Calculated properties

Ba₂SrAl₂As₄ in No. 12 by r2SCAN+D3(BJ) (remark: doubtful: it includes the strain energy of another functional's geometry) => formation enthalpy -1.2 eV per atom
Rh₂In₂Sn(100) slab in No. 127, 3.5 Å film by HSE06 => calculated electronic band gap 0.0 eV